## Zr₃C (R3̄m), (011̄2)-oriented surface, terminated by Zr over ZrC
r²SCAN results
vacuum work function: 3.10 eV

## BaPdSn (P21/c), (010) surface, ending in BaSn over Pd
r²SCAN results
vacuum work function: 3.00 eV